DFT results

triclinic Fe(C₃H₆O)₂(SCN)₂ (P1̄) | r2SCAN+rVV10 shifted to the HSE06 gap | direct absorption edge (α = 1 μm⁻¹): 3.13 eV | calculated absorption onset energy minus bandgap: 0.25 eV | direct absorption edge (α = 10 μm⁻¹): 4.88 eV | 589 nm absorption coefficient due to k-conserving transitions: 0.00 per μm | ideal solar conversion efficiency of a 0.5 micron thick PV cell without phonon-assisted absorption: 3.0 %